Simulation summary

Formula, Symmetry, System, Method, Minimum F-Cu distance [angstrom], off-center displacement of F [angstrom]
Cu, Fm-3m, "Ni-F pair (Ni on Cu's site and F on Cu's site), 108-site supercell, 3.00 Å apart, on lattice sites 2.53 Å apart, sharing no host neighbours", DFT-r2SCAN, 2.18, 0.46